* AlN(10-10) (bare), band of the antisymmetric C-H stretch of CH3 bonded to N (mixed with the C-H stretch of CH3 bonded to N; the 2nd highest in wavenumber of 3 such; 7 modes per cell) at the reacting site after the step Hf(NMe2)4 → Hf(NMe2)3* + NMe2*, A_cell = 0.9 nm²: r2SCAN+rVV10 (remark: the product may have lower forms) average length of the bonds undergoing the stretching vibration 1.099 Å, bond-parallel Cartesian force constant k∥ between the two bonded atoms 28.1 eV/Å²